Calculated properties

Calculations on interstitial Zn in Al8SbAs7 [F-43m] (an ordered alloy) with DFT-HSE06 yield a nearest-neighbor Zn-As distance (charge state +2) of 2.50 Å, a nearest-neighbor Zn-Al distance (charge state +1) of 2.61 Å and a nearest-neighbor Zn-Al distance (charge state 0) of 2.58 Å.